Al₂InAs₃ (space group No. 9) | r2SCAN+rVV10 | C11 131 GPa | C12 45.9 GPa | C13 37.4 GPa | C22 131 GPa | C23 37.4 GPa | C33 139 GPa
AuRhZrSc (space group No. 99) | r2SCAN | ρλ figure of merit along the worst transport axis 18.7 ×10⁻¹⁶ Ω m²
C₈H₁₅NO₆ (space group No. 1) | r2SCAN+rVV10 shifted to the HSE06 gap | principal refractive index at 589 nm (39° from a) 1.54 | principal refractive index at 589 nm (axis inclined 44° to c) 1.56 | n(589 nm) at 29° from the b axis 1.64
C₂₀H₁₂N₆O₂ (space group No. 14) | r2SCAN+rVV10 | average Bader charge of C 0.33 e | average Bader charge of H 0.10 e | average Bader charge of O -1.14 e | average Bader charge of N -0.93 e
NpSrK₂Se₄ (space group No. 10) | HSE06 | calculated E_gap 2.14 eV
TiAmSiO₅ (space group No. 9) | r2SCAN+U | minimum silicon–oxygen bond distance d_min 1.63 Å | minimum titanium–oxygen bond distance d_min 1.88 Å | minimum americium–oxygen bond distance d_min 2.34 Å
Rb₂Ge₃Br₈ (space group No. 12) | HSE06 | calculated E_gap 3.42 eV
La6ZnIn (space group I4/mmm) | r2SCAN | formation enthalpy -0.26 eV per atom